Calculated properties

## aqueous-phase Si(OSiH<sub>3</sub>)(OH)<sub>2</sub>-Cl, before any attack on the bond shown by the dash
ωB97M-V/SMD//B3LYP-D4 results
WBI(Si–Cl_leaving): 0.83
intrinsic atomic orbital (IAO) charge on the Si center: 1.81 e
leaving Cl atom charge (IAO): -0.38 e
highest occupied orbital eigenvalue ε<sub>H</sub>: -11.325 eV
energy of the lowest unoccupied molecular orbital (which may be diffuse): 0.578 eV

## aqueous-phase SiH<sub>2</sub>(SiH<sub>3</sub>)-Cl, before any attack on the bond shown by the dash
ωB97M-V/SMD//B3LYP-D4 results
WBI(Si–Cl_leaving): 0.85
intrinsic atomic orbital (IAO) charge on the Si center: 0.62 e
leaving Cl atom charge (IAO): -0.38 e
highest occupied orbital eigenvalue ε<sub>H</sub>: -10.136 eV
energy of the lowest unoccupied molecular orbital (which may be diffuse): 0.819 eV

## second transition state in the aqueous cleavage of the Si-Cl bond of Si(OSiH3)3-Cl (a cluster model of SiO2 with leftover Cl) by F⁻, 3 further explicit waters, etchant at 1 mol/L, associative path; at this point: Si-Cl breaks
ωB97M-V/SMD//B3LYP-D4 results
WBI(Si–Cl_leaving): 0.29
intrinsic atomic orbital (IAO) charge on the Si center: 1.88 e
leaving Cl atom charge (IAO): -0.73 e

## first transition state in the aqueous cleavage of the Si-Cl bond of SiCl2(OH)-Cl by water, 3 further explicit waters, in pure water, associative path; at this point: Si-O forms
ωB97M-V/SMD//B3LYP-D4 results
WBI(Si–Cl_leaving): 0.83
intrinsic atomic orbital (IAO) charge on the Si center: 1.40 e
leaving Cl atom charge (IAO): -0.35 e
Si-O Wiberg bond order (forming bond): 0.19